Computed values

crystal	space group	method	bulk modulus [GPa]
ordered SrZr₀.₅Ti₀.₅N₂	No. 99	r²SCAN	123